1. tetragonal HfVO₄ [P4̄m2]: GGA-PBE (remark: without LO-TO splitting) highest zone-center phonon 683 cm⁻¹